First-principles data

wurtzite-type GaN with iron substituted on 16.7% of the cation sites, σ = 0, single SQS configuration, Ga40Fe8N48 / HSE06 (remark: the same calculation in r2SCAN+rVV10 missed its lab check; an electronic state is unsure) / ordinary component of the high-frequency dielectric tensor, E ⊥ c 5.52 / electronic contribution-only relative permittivity ε∞,33, 3 ∥ c 5.68